formula & space group & case & theory & remark & G↑/(G↑ + G↓) in the ballistic limit (↑ = majority spin) [%] \\
\hline
AlNi & #221 & freestanding (100) thin film (t = 0.72 nm), thickness 5 atomic layers, two Al-terminated surfaces, T = 300 K, I ∥ [011] & DFT-r2SCAN & not checked against measurements; magnetic here, unlike the bulk, perhaps spuriously; another spin state competes & 60 \\